Ba2MgAu6Si [R-3m] by r2SCAN => formation energy from the elements -0.59 eV atom⁻¹
Ca2Pt7AlSi3 [I-4m2] by r2SCAN => ε″ (interband, 3 eV) 11, ε″ (interband, 5 eV) 6.9
BaAuInGa2 [Imm2] by r2SCAN => Fermi-level density of states 0.39 per eV per atom
MnCr3Te8 [R-3m] by r2SCAN+rVV10 => ρλ product along the least favorable axis 52.0 ×10⁻¹⁶ Ω m², spin polarization of the current -3 %
Mg2Ru2Ge [P4/mbm] by r2SCAN => net spin moment 0.12 μ_B/atom
BiSn4Te5 [I4/m] by r2SCAN+rVV10 => dNN(Sn–Te) 3.16 Å, dNN(Bi–Te) 3.18 Å
V4FeRu [P4/mmm] by r2SCAN => unscreened Drude ħω_p 4.27 eV, lowest principal unscreened plasma frequency 3.60 eV, lowest plasmon energy 11.15 eV, opaque-surface solar absorptance α_sol 38 %, T_lum (film thickness 10 nm) 12 %, hyperbolic bandwidth 0.00 eV
CaBiFe2O6 [I4mm] by r2SCAN+U => dNN(Fe–O) 1.82 Å, dNN(Bi–O) 2.29 Å, dNN(Ca–O) 2.50 Å
Ba2PbZrO6 [Fm-3m] by r2SCAN => principal EFG component Vzz at the Ba site 0.00 ×10²¹ V/m², principal EFG component Vzz at the Pb site 0.00 ×10²¹ V/m², principal EFG component Vzz at the Zr site 0.00 ×10²¹ V/m², principal EFG component Vzz at the O site 5.97 ×10²¹ V/m², quadrupole asymmetry parameter for oxygen 0.00, O NQCC (absolute value) 3.69 MHz
Sr2PdGaN [P2_1/m] by r2SCAN => elastic stiffness C11 74.7 GPa, elastic stiffness C12 44.9 GPa, elastic stiffness C13 38.3 GPa, elastic stiffness C22 70.3 GPa, elastic stiffness C23 30.8 GPa, elastic stiffness C33 66.6 GPa
Ti8AlSn2 [C2/m] by r2SCAN => number of electrons in occupied 5p states per Sn atom 3.2, occupied Sn 5p band centre relative to EF -3.11 eV
Mg2Pt5Si3 [Cmc2_1] by r2SCAN => ρλ product along the least favorable axis 42.7 ×10⁻¹⁶ Ω m²
InAl2SnSe6 [C2/c] by r2SCAN+rVV10 => intraband plasma frequency 1.26 eV, r.m.s. Fermi speed 2.69 ×10⁵ m/s, λ × ρ0 87.6 ×10⁻¹⁶ Ω m², minimum plasma frequency 0.75 eV, maximum Drude plasma frequency 1.83 eV, ρλ along the most favorable axis 43.4 ×10⁻¹⁶ Ω m²
C7H5Cl2FN2O3 [P-1] by r2SCAN+rVV10 => number of electrons in occupied 2p states per N atom 3.9, centre of gravity of the occupied N 2p states with respect to the top of the valence band -4.87 eV, number of electrons in occupied 3p states per Cl atom 5.0, centre of gravity of the occupied Cl 3p states with respect to the top of the valence band -3.51 eV, number of electrons in occupied 2p states per F atom 5.2, centre of gravity of the occupied F 2p states with respect to the top of the valence band -6.22 eV
CaCr(CO3)2 [P-1] by r2SCAN+U => G 35.6 GPa, elastic modulus 93.6 GPa, Poisson's coefficient ν 0.31, calculated density 3.14 g/cc, bulk modulus of elasticity 75.7 GPa, universal anisotropy factor AU 2.3
KBa2RhH8 [P-3m1] by r2SCAN => ΔE_hull 42 meV per atom, cohesive energy (E_coh) 2.94 eV atom⁻¹, calculated density 3.92 g/cc